optB88-vdW//rev-vdW-DF2 predicts that Si-terminated hexagonal MoSi2(10-11) with an adsorbed layer of CH3C (1.07 nm² cell) (remark: not checked against measurements; the surface itself rearranges) has an average formation energy per adsorbate at a coverage of 7.5 nm⁻², relative to gas-phase CH4 and H2 of 1.84 eV, an average formation energy per adsorbate at a coverage of 8.4 nm⁻², relative to gas-phase CH4 and H2 of 1.90 eV, an average formation energy per adsorbate at a coverage of 9.4 nm⁻², relative to gas-phase CH4 and H2 of 2.12 eV and an average formation energy per adsorbate at a coverage of 10.3 nm⁻², relative to gas-phase CH4 and H2 of 2.32 eV.

r2SCAN+rVV10//rev-vdW-DF2 predicts that an overlayer of CH3O on the TiSi2(131) slab terminated by both Si and Ti atoms (Strukturbericht C54, bulk axes a < b < c) (1.11 nm² cell) (remark: not checked against measurements; the surface itself rearranges) has a Ē_f per adsorbate (θ = 8.1 nm⁻², zero of energy: CH4(g), H2O(g), H2(g)) of -0.05 eV.

r2SCAN+rVV10//rev-vdW-DF2 gives an adlayer of SiF on Si-terminated TiSi(210) (axes b < c < a) (0.97 nm² cell) (remark: not checked against measurements; lies above a mixture of thinner and denser layers in rev-vdW-DF2) a Ē_f per adsorbate (θ = 4.1 nm⁻², zero of energy: HF(g), SiH4(g), H2(g)) of -1.47 eV.

optB88-vdW//rev-vdW-DF2 gives an adlayer of atomic Cl on N-terminated ε-TaN(10-11) (1.12 nm² cell) (remark: not checked against measurements; the surface itself rearranges; at best metastable in rev-vdW-DF2; a forced packing, past saturation) a mean reaction energy per adsorbate for forming the adlayer from Cl2(g), at 14.3 nm⁻² of -1.41 eV.

r2SCAN+rVV10//rev-vdW-DF2 gives the Mo(321) surface with a cyclopentadienyl adlayer (1.67 nm² cell) (remark: not checked against measurements) an average formation energy per adsorbate at a coverage of 0.6 nm⁻², relative to gas-phase CH4 and H2 of 3.53 eV, an average formation energy per adsorbate at a coverage of 1.2 nm⁻², relative to gas-phase CH4 and H2 of 3.72 eV, an average formation energy per adsorbate at a coverage of 1.8 nm⁻², relative to gas-phase CH4 and H2 of 3.79 eV, an average formation energy per adsorbate at a coverage of 2.4 nm⁻², relative to gas-phase CH4 and H2 of 3.85 eV, an average formation energy per adsorbate at a coverage of 3.0 nm⁻², relative to gas-phase CH4 and H2 of 4.02 eV and an average formation energy per adsorbate at a coverage of 3.6 nm⁻², relative to gas-phase CH4 and H2 of 4.33 eV.

r2SCAN+rVV10//rev-vdW-DF2 gives BH adlayer on the Ir(211) surface (1.09 nm² cell) an average formation energy per adsorbate at a coverage of 20.1 nm⁻², relative to gas-phase BH3 and H2 of -1.85 eV, an average formation energy per adsorbate at a coverage of 21.0 nm⁻², relative to gas-phase BH3 and H2 of -1.77 eV, an average formation energy per adsorbate at a coverage of 21.9 nm⁻², relative to gas-phase BH3 and H2 of -1.71 eV and an average formation energy per adsorbate at a coverage of 23.8 nm⁻², relative to gas-phase BH3 and H2 of -1.57 eV.

r2SCAN+rVV10//rev-vdW-DF2 gives the CH(ads) layer on NiSi(010) (Ni/Si-term., b < a < c) (1.16 nm² cell) (remark: not checked against measurements; the surface itself rearranges; lies above a mixture of thinner and denser layers in rev-vdW-DF2) an average formation energy per adsorbate at a coverage of 11.3 nm⁻², relative to gas-phase CH4 and H2 of 1.69 eV.

rev-vdW-DF2 predicts that CH3O adlayer on the Ru(10-15) surface (1.35 nm² cell) (remark: a forced packing, past saturation) has a Ē_f per adsorbate (θ = 11.8 nm⁻², zero of energy: CH4(g), H2O(g), H2(g)) of 1.03 eV.

RPBE//rev-vdW-DF2 predicts that an adlayer of atomic Si on Si-terminated IrSi(011) (axes b < a < c) (1.57 nm² cell) (remark: not checked against measurements; at best metastable in rev-vdW-DF2) has an average formation energy per adsorbate at a coverage of 15.3 nm⁻², relative to gas-phase SiH4 and H2 of -0.08 eV and an average formation energy per adsorbate at a coverage of 17.8 nm⁻², relative to gas-phase SiH4 and H2 of 0.09 eV.

optB88-vdW//rev-vdW-DF2 gives the NH adsorbate layer on the Si termination of ZrSi2(021) (axis convention c < a < b) (0.92 nm² cell) (remark: not checked against measurements; the surface itself rearranges) an average formation energy per adsorbate at a coverage of 8.7 nm⁻², relative to gas-phase NH3 and H2 of -0.71 eV, an average formation energy per adsorbate at a coverage of 10.9 nm⁻², relative to gas-phase NH3 and H2 of -0.66 eV and an average formation energy per adsorbate at a coverage of 13.1 nm⁻², relative to gas-phase NH3 and H2 of -0.57 eV.

r2SCAN+rVV10//rev-vdW-DF2 gives Cp/TiN(100) (N/Ti-terminated) (1.07 nm² cell) (remark: not checked against measurements) an average formation energy per adsorbate at a coverage of 0.9 nm⁻², relative to gas-phase CH4 and H2 of 5.31 eV, an average formation energy per adsorbate at a coverage of 1.9 nm⁻², relative to gas-phase CH4 and H2 of 5.29 eV, an average formation energy per adsorbate at a coverage of 2.8 nm⁻², relative to gas-phase CH4 and H2 of 5.27 eV and an average formation energy per adsorbate at a coverage of 3.7 nm⁻², relative to gas-phase CH4 and H2 of 5.66 eV.

RPBE//rev-vdW-DF2 gives CH3CH(CH2)CH3-covered Al-terminated Al3Ta(110) (1.4 nm² cell) (remark: not checked against measurements; at best metastable in rev-vdW-DF2; may be far too high, as forms that rebuild the surface were set aside) an average formation energy per adsorbate at a coverage of 6.5 nm⁻², relative to gas-phase CH4 and H2 of 5.04 eV.

RPBE//rev-vdW-DF2 predicts that Cp/Si-terminated NiSi2(111) (1.54 nm² cell) (remark: not checked against measurements; a forced packing, past saturation) has an average formation energy per adsorbate at a coverage of 5.9 nm⁻², relative to gas-phase CH4 and H2 of 8.01 eV.

RPBE//rev-vdW-DF2 gives O adatom layer on CoAl(110) terminated by both Al and Co atoms (0.91 nm² cell) (remark: not checked against measurements; the surface itself rearranges; at best metastable in rev-vdW-DF2; lies above a mixture of thinner and denser layers in rev-vdW-DF2) a mean reaction energy per adsorbate for forming the adlayer from O2(g), at 14.3 nm⁻² of -2.63 eV.

r2SCAN+rVV10//rev-vdW-DF2 gives an adlayer of NH2 on Si-terminated tetragonal WSi2(112) (1.24 nm² cell) (remark: not checked against measurements; the surface itself rearranges) an average formation energy per adsorbate at a coverage of 4.8 nm⁻², relative to gas-phase NH3 and H2 of -1.02 eV, an average formation energy per adsorbate at a coverage of 6.4 nm⁻², relative to gas-phase NH3 and H2 of -0.97 eV, an average formation energy per adsorbate at a coverage of 7.2 nm⁻², relative to gas-phase NH3 and H2 of -0.93 eV, an average formation energy per adsorbate at a coverage of 9.6 nm⁻², relative to gas-phase NH3 and H2 of -0.81 eV, an average formation energy per adsorbate at a coverage of 11.3 nm⁻², relative to gas-phase NH3 and H2 of -0.73 eV and an average formation energy per adsorbate at a coverage of 12.9 nm⁻², relative to gas-phase NH3 and H2 of -0.62 eV.

RPBE//rev-vdW-DF2 predicts that rhodium (111) substrate carrying an adsorbed layer of atomic oxygen (1.01 nm² cell) has a mean reaction energy per adsorbate for forming the adlayer from O2(g), at 1.0 nm⁻² of -1.75 eV, a mean reaction energy per adsorbate for forming the adlayer from O2(g), at 4.0 nm⁻² of -1.68 eV, a mean reaction energy per adsorbate for forming the adlayer from O2(g), at 6.0 nm⁻² of -1.56 eV, a mean reaction energy per adsorbate for forming the adlayer from O2(g), at 7.9 nm⁻² of -1.47 eV, a mean reaction energy per adsorbate for forming the adlayer from O2(g), at 9.9 nm⁻² of -1.30 eV and a mean reaction energy per adsorbate for forming the adlayer from O2(g), at 11.9 nm⁻² of -1.12 eV.

r2SCAN+rVV10//rev-vdW-DF2 predicts that NH adsorbed on PtSi(011) with Si termination (axes b < a < c) (1.58 nm² cell) (remark: not checked against measurements; the surface itself rearranges; at best metastable in rev-vdW-DF2; lies above a mixture of thinner and denser layers in rev-vdW-DF2; may be far too high, as forms that rebuild the surface were set aside) has an average formation energy per adsorbate at a coverage of 12.7 nm⁻², relative to gas-phase NH3 and H2 of 0.44 eV.

RPBE//rev-vdW-DF2 gives an adlayer of TaCp on Si-terminated TaSi2(10-12) (2.04 nm² cell) (remark: not checked against measurements; a forced packing, past saturation) an E_form per adsorbate (mean, 3.9 nm⁻², reference states Ta(s), CH4(g), H2(g)) of 6.19 eV.

RPBE//rev-vdW-DF2 gives the OH overlayer on ScSi(010) (mixed Sc/Si termination, c < a < b) (1.16 nm² cell) (remark: not checked against measurements; lies above a mixture of thinner and denser layers in rev-vdW-DF2) an average formation energy per adsorbate at a coverage of 5.2 nm⁻², relative to gas-phase H2O and H2 of -1.34 eV.

RPBE//rev-vdW-DF2 predicts that atomic N adlayer on Al-terminated NiAl(100) (1.0 nm² cell) (remark: not checked against measurements) has a mean reaction energy per adsorbate for forming the adlayer from N2(g), at 1.0 nm⁻² of -1.04 eV and a mean reaction energy per adsorbate for forming the adlayer from N2(g), at 4.0 nm⁻² of -1.07 eV.

optB88-vdW//rev-vdW-DF2 gives an adlayer of dmap on Ni(111) (1.32 nm² cell, dmap: 1-dimethylamino-2-propoxide) (remark: not checked against measurements) a mean formation energy per adsorbate at 0.8 per nm², referenced to CH4(g), H2O(g), NH3(g) and H2(g) of 2.85 eV, a mean formation energy per adsorbate at 1.5 per nm², referenced to CH4(g), H2O(g), NH3(g) and H2(g) of 2.94 eV, a mean formation energy per adsorbate at 2.3 per nm², referenced to CH4(g), H2O(g), NH3(g) and H2(g) of 3.08 eV, a mean formation energy per adsorbate at 3.0 per nm², referenced to CH4(g), H2O(g), NH3(g) and H2(g) of 3.43 eV and a mean formation energy per adsorbate at 3.8 per nm², referenced to CH4(g), H2O(g), NH3(g) and H2(g) of 3.65 eV.

r2SCAN+rVV10//rev-vdW-DF2 predicts that an adlayer of CH3C on Cu(111) (0.9 nm² cell) has an average formation energy per adsorbate at a coverage of 7.8 nm⁻², relative to gas-phase CH4 and H2 of 3.08 eV and an average formation energy per adsorbate at a coverage of 8.9 nm⁻², relative to gas-phase CH4 and H2 of 3.16 eV.

optB88-vdW//rev-vdW-DF2 gives atomic F adlayer on Al-terminated Al3Ti(110) (1.4 nm² cell) (remark: not checked against measurements; the surface itself rearranges; lies above a mixture of thinner and denser layers in rev-vdW-DF2) a mean reaction energy per adsorbate for forming the adlayer from F2(g), at 6.4 nm⁻² of -4.44 eV, a mean reaction energy per adsorbate for forming the adlayer from F2(g), at 8.6 nm⁻² of -4.46 eV and a mean reaction energy per adsorbate for forming the adlayer from F2(g), at 10.7 nm⁻² of -4.50 eV.

rev-vdW-DF2 gives Cl adatom layer on HfN(100) terminated by both Hf and N atoms (1.03 nm² cell) (remark: not checked against measurements; the program warned about an electronic state) a mean reaction energy per adsorbate for forming the adlayer from Cl2(g), at 8.8 nm⁻² of -2.92 eV, a mean reaction energy per adsorbate for forming the adlayer from Cl2(g), at 9.7 nm⁻² of -2.75 eV and a mean reaction energy per adsorbate for forming the adlayer from Cl2(g), at 10.7 nm⁻² of -2.50 eV.

RPBE//rev-vdW-DF2 gives atomic F adlayer on Al-terminated RuAl(100) (1.07 nm² cell) (remark: not checked against measurements) a mean reaction energy per adsorbate for forming the adlayer from F2(g), at 0.9 nm⁻² of -4.57 eV, a mean reaction energy per adsorbate for forming the adlayer from F2(g), at 5.6 nm⁻² of -4.26 eV, a mean reaction energy per adsorbate for forming the adlayer from F2(g), at 9.3 nm⁻² of -4.10 eV and a mean reaction energy per adsorbate for forming the adlayer from F2(g), at 16.7 nm⁻² of -3.71 eV.

optB88-vdW//rev-vdW-DF2 predicts that an adlayer of atomic C on Al/Ir-terminated IrAl(110) (1.02 nm² cell) (remark: not checked against measurements; the surface itself rearranges; at best metastable in rev-vdW-DF2; may be far too high, as forms that rebuild the surface were set aside) has an average formation energy per adsorbate at a coverage of 9.8 nm⁻², relative to gas-phase CH4 and H2 of 3.12 eV.

optB88-vdW//rev-vdW-DF2 gives an adlayer of C2H5 on Al-terminated γ-TiAl(110) (1.37 nm² cell) (remark: not checked against measurements; the surface itself rearranges; may be far too high, as forms that rebuild the surface were set aside) an average formation energy per adsorbate at a coverage of 8.8 nm⁻², relative to gas-phase CH4 and H2 of 1.50 eV.

r2SCAN+rVV10//rev-vdW-DF2 gives adsorbed NH on the Co/Si-terminated (110) surface of CoSi2 (1.21 nm² cell) (remark: not checked against measurements; the surface itself rearranges; may be too high, as it was run without spin) an average formation energy per adsorbate at a coverage of 8.2 nm⁻², relative to gas-phase NH3 and H2 of -0.66 eV, an average formation energy per adsorbate at a coverage of 9.1 nm⁻², relative to gas-phase NH3 and H2 of -0.57 eV and an average formation energy per adsorbate at a coverage of 9.9 nm⁻², relative to gas-phase NH3 and H2 of -0.46 eV.

RPBE//rev-vdW-DF2 predicts that HCOO adlayer on the Pt(111) surface (1.29 nm² cell) has a Ē_f per adsorbate (θ = 7.8 nm⁻², zero of energy: H2O(g), CH4(g), H2(g)) of 2.95 eV, a Ē_f per adsorbate (θ = 8.6 nm⁻², zero of energy: H2O(g), CH4(g), H2(g)) of 3.13 eV and a Ē_f per adsorbate (θ = 9.3 nm⁻², zero of energy: H2O(g), CH4(g), H2(g)) of 3.35 eV.

RPBE//rev-vdW-DF2 gives an adlayer of atomic Ni on Ni-terminated δ-Ni2Si(100) (axes b < a < c) (1.05 nm² cell) (remark: not checked against measurements; the program warned about an electronic state) an E_f per adsorbate at 3.8 nm⁻² (average, referenced to bulk Ni) of -0.04 eV.

rev-vdW-DF2 predicts that adsorbed NH on the Al/Sc-terminated (111) surface of Al3Sc (1.16 nm² cell) (remark: not checked against measurements) has an average formation energy per adsorbate at a coverage of 0.9 nm⁻², relative to gas-phase NH3 and H2 of -1.20 eV, an average formation energy per adsorbate at a coverage of 3.4 nm⁻², relative to gas-phase NH3 and H2 of -1.31 eV, an average formation energy per adsorbate at a coverage of 5.2 nm⁻², relative to gas-phase NH3 and H2 of -1.25 eV, an average formation energy per adsorbate at a coverage of 6.9 nm⁻², relative to gas-phase NH3 and H2 of -1.23 eV and an average formation energy per adsorbate at a coverage of 10.3 nm⁻², relative to gas-phase NH3 and H2 of -1.18 eV.

r2SCAN+rVV10//rev-vdW-DF2 predicts that an overlayer of F atoms on β-Mo2N(001) (mixed Mo/N termination) (1.08 nm² cell) (remark: not checked against measurements) has a mean reaction energy per adsorbate for forming the adlayer from F2(g), at 0.9 nm⁻² of -4.43 eV, a mean reaction energy per adsorbate for forming the adlayer from F2(g), at 3.7 nm⁻² of -4.40 eV, a mean reaction energy per adsorbate for forming the adlayer from F2(g), at 5.6 nm⁻² of -4.37 eV, a mean reaction energy per adsorbate for forming the adlayer from F2(g), at 9.3 nm⁻² of -4.17 eV, a mean reaction energy per adsorbate for forming the adlayer from F2(g), at 11.1 nm⁻² of -4.12 eV and a mean reaction energy per adsorbate for forming the adlayer from F2(g), at 13.0 nm⁻² of -3.91 eV.